First-principles data

Task: estimate the r2SCAN with HSE06 band edges result for a Co_Ga center in cubic ordered In1.5Ga0.5O3 in Ia-3 (growth conditions giving the lowest defect formation energy).
Answer: formation energy (charge +1, Fermi level at VBM) -0.82 eV

Q: What does r2SCAN+rVV10 give for hexagonal AlN (10-10) deposited on tetragonal CuAlS2 (101)?
A: The ideal work of separation is 1.61 J/m2 and the interface dipole potential step ΔV is -1.35 eV.

Q: What does r2SCAN+rVV10 give for Pb15TiO17 in Pmm2?
A: The rms vibrational amplitude of lead along a single axis at T = 0 K is 0.035 Å, the rms vibrational amplitude of titanium along a single axis at T = 0 K is 0.040 Å and the rms vibrational amplitude of oxygen along a single axis at T = 0 K is 0.061 Å.

Q: What does r2SCAN with HSE06 band edges give for a v_V center in beta-Mg2V2O7 (Wyckoff 2i, x = 0.46, y = 0.15, z = 0.36, growth conditions giving the defect its lowest formation energy)?
A: The E_form (EF at midgap) is 5.34 eV.

Q: What does r2SCAN+U give for cubic Rb2AgCuF6 in Fm-3m?
A: The theoretical energy band gap is 0.59 eV.

Task: estimate the r2SCAN meta-GGA result for orthorhombic BaPd2Zn2 in Fddd.
Answer: Ranganathan–Ostoja-Starzewski anisotropy index 4.4

Task: estimate the r2SCAN+rVV10 result for triclinic CuPdCl4 in P-1.
Answer: splitting between the top valence band and the next same-spin band 0.00 eV

Q: What does r2SCAN+rVV10 give for tetragonal Ti5Te4 (100) deposited on cubic Sc4C3 (110)?
A: The interface dipole potential step ΔV is 0.52 eV.

Q: What does r2SCAN meta-GGA give for monoclinic Cu2AuAl2 in C2/m?
A: The Vzz(Au) is -12.3 ×10²¹ V/m² and the Au quadrupolar asymmetry parameter ηQ is 0.82.

Q: What does r2SCAN meta-GGA give for rhombohedral ZrNb(PO4)3 in R3c (300 K)?
A: The phonon thermal conductivity (κph) is 1.6 W/(m·K), the isotopically pure κph is 1.6 W/(m·K), the lattice contribution to the thermal conductivity with 100 nm grains is 1.5 W/(m·K), the phonon thermal diffusivity is 0.89 mm²/s and the heat-capacity-weighted phonon–phonon linewidth in per cent of frequency is 3.5.

Q: What does HSE06 + SOC give for mobile electrons in orthorhombic Ba3AlSb3 in Cmce?
A: The Seebeck coefficient S at T = 900 K and doping concentration 1e+21 cm⁻³ is -82 μV/K.

Task: estimate the r2SCAN meta-GGA result for recoil-free γ-ray resonance absorption by gold-197 in orthorhombic La5Pd2Au2 in Cmce.
Answer: Mössbauer quadrupole splitting of gold -2.17 mm/s, Vzz(Au) -19.1 ×10²¹ V/m² and Au quadrupolar asymmetry parameter ηQ 0.66

Q: What does r2SCAN + SOC give for monoclinic NaCoVSe3 in P2_1/m?
A: The m_orb(Co) for M ∥ [1 0 −0.57] is 0.112 μB and the m_orb(V) for M ∥ [1 0 −0.57] is -0.011 μB.

Q: What does r2SCAN+rVV10 give for tetragonal NbAs (001) deposited on trigonal BaMg2Bi2 (0001)?
A: The shortest nearest-neighbor distance across the interface is 2.69 Å.

Task: estimate the r2SCAN with HSE06 band edges result for a C_O center in orthorhombic ZnSe2O5 in Pbcn (4c site (0, 0.43, 0.25), in equilibrium with the host's decomposition products) (remark: further charges may be stable).
Answer: formation energy (charge +3, Fermi level at VBM) 1.56 eV

Task: estimate the r2SCAN+rVV10 result for the 197Au Mössbauer spectrum of Na2Au2UTe4 in C2/m.
Answer: Mössbauer quadrupole splitting of gold 0.77 mm/s, Vzz(Au) 7.13 ×10²¹ V/m² and Au quadrupolar asymmetry parameter ηQ 0.31

Q: What does r2SCAN with HSE06 band edges give for a Ti_i center in monoclinic La2Ti2O7 (remark: further charges may be stable)?
A: The (3+/2+) charge transition level below the CBM is 0.43 eV.

Task: estimate the r2SCAN + SOC result for Y2CoGaC in P4/mmm.
Answer: orbital magnetic moment of gallium with spins along c -0.002 μB and orbital moment μL of Ga for spins parallel to the a axis -0.001 μB

Task: estimate the HSE06 hybrid DFT result for orthorhombic Au2SiS3 in Pnnm.
Answer: theoretical lowest direct bandgap 2.08 eV

Task: estimate the r2SCAN+rVV10 result for rhombohedral BiScTe3 in R3m.
Answer: rms displacement of Bi along c at 298 K 0.130 Å, rms vibrational amplitude of bismuth in a direction perpendicular to c at 298 K 0.106 Å, rms displacement of Sc along c at 298 K 0.107 Å, rms vibrational amplitude of scandium in a direction perpendicular to c at 298 K 0.100 Å, rms displacement of Te along c at 298 K 0.109 Å and rms vibrational amplitude of tellurium in a direction perpendicular to c at 298 K 0.100 Å

Q: What does r2SCAN+rVV10 give for amorphous Sb33Se67 (at.%) (remark: this method failed its lab check; its conductivities tend to be low)?
A: The Allen-Feldman thermal conductivity at 600 K is 0.155 W/(m·K).

Q: What does r2SCAN with HSE06 band edges give for Ti on Nb's site in CuNbO3 in P21/c (in the growth that favours it most) (remark: further charges may be stable)?
A: The E_form (EF at midgap) is 0.10 eV.

Task: estimate the r2SCAN meta-GGA result for recoil-free γ-ray resonance absorption by iridium-193 in tetragonal CaRuIrC2 in I-4m2.
Answer: Mössbauer quadrupole splitting of iridium 4.65 mm/s, Vzz(Ir) 30.2 ×10²¹ V/m² and Ir quadrupolar asymmetry parameter ηQ 0.00

Task: estimate the HSE06 hybrid DFT result for interstitial Cl in amorphous AlN (mean over sites) (remark: this method missed its lab check in oxides; a learned potential made the glass; only 2 of 6 sites gave a value).
Answer: vertical transition level (0 → +1) relative to the valence band maximum -0.34 eV and Ec − E_vert(0→+1) 4.01 eV

Q: What does r2SCAN meta-GGA give for tetragonal Pd5HgP in P4/mmm?
A: The Vzz(Hg) is 0.72 ×10²¹ V/m², the Hg quadrupolar asymmetry parameter ηQ is 0.00, the magnitude of the Hg quadrupole coupling constant is 6.77 MHz and the highest ν_NQR(Hg) is 3.38 MHz.

Q: What does r2SCAN with HSE06 band edges give for an Al_i center in tetragonal ordered Ga0.5Al0.5P in P-4m2 (remark: further charges may be stable)?
A: The (3+/1+) charge transition level above the VBM is 0.74 eV and the (3+/1+) charge transition level below the CBM is 1.54 eV.

Task: estimate the r2SCAN meta-GGA result for tetragonal Rh4Pt2In2B in I4/mmm.
Answer: Vzz(B) 0.19 ×10²¹ V/m²

Task: estimate the r2SCAN meta-GGA result for amorphous Sb10Te90.
Answer: static dielectric constant 34.395

Task: estimate the r2SCAN+rVV10 with HSE06 band edges result for P63/mmc V2AlC(0001) on Pnnm FeSe2(001) (remark: this method failed a lab check: a barrier's change between two metals on one substrate).
Answer: Ec − EF at the interface 0.66 eV and EF − Ev at the interface 0.89 eV

Q: What does r2SCAN + SOC give for mobile holes (h⁺) in orthorhombic SrZnSb2 in Pnma (remark: The undoped crystal's own electrons and holes change the coefficient by 10 μV/K or more up to 10²⁰ per cm³ at 300 K, up to 10²⁰ at 600 K and up to 10²¹ at 900 K, and the second set's often at heavier doping and lower temperature too. Those values, of which some even have their sign reversed, hang on the overlap, and on giving electrons and holes the same relaxation time. r2SCAN can close a real gap)?
A: The peak thermoelectric power factor per relaxation time at room temperature is 13 ×10¹⁰ W/(m K² s), the peak thermoelectric power factor per relaxation time at 600 K is 31 ×10¹⁰ W/(m K² s) and the peak thermoelectric power factor per relaxation time at 900 K is 43 ×10¹⁰ W/(m K² s).

Task: estimate the r2SCAN+rVV10 result for recoil-free γ-ray resonance absorption by gold-197 in monoclinic Rb4AuBr7 in C2/m.
Answer: Mössbauer quadrupole splitting of gold -2.74 mm/s, Vzz(Au) -25.7 ×10²¹ V/m² and Au quadrupolar asymmetry parameter ηQ 0.15

Q: What does r2SCAN meta-GGA give for orthorhombic Mn2FeIrP2 in Pmc2_1?
A: The Vzz(Ir) is -4.87 ×10²¹ V/m², the Ir quadrupolar asymmetry parameter ηQ is 0.02, the magnitude of the Ir quadrupole coupling constant is 96.0 MHz and the highest ν_NQR(Ir) is 48.0 MHz.